AlN (F-43m), (110) surface, 7.7 Å film by r2SCAN meta-GGA -> electron affinity χ 2.9 eV; vs lab value: AlN (wurtzite, P63mc): electron affinity = 1.9 eV (298 K)